TaVC2 (R-3m, No. 166); r2SCAN; bulk modulus B0: 289 GPa
La3IrO6 (Ia-3); HSE06; calculated electronic band gap: 1.87 eV
Na3CuAgTlAs2 (P1, No. 1); r2SCAN; ΔEf: -0.34 eV per atom
KCu3WS4 (P2_1, No. 4); r²SCANh; calculated electronic band gap: 0.69 eV